1. MnTiO2Br2, freestanding sheet: GGA-PBEsol ΔEf -1.87 eV per atom
2. Au3Cu3Sn2 in P-6m2: GGA-PBEsol ΔEf -0.02 eV per atom
3. AlB3N4 in Pmm2: rev-vdW-DF2 ΔEf -0.94 eV per atom
4. AuInHf2O6 in P4/mmm: DFT-LDA (remark: doubtful: it includes the strain energy of another functional's geometry) ΔEf -2.31 eV per atom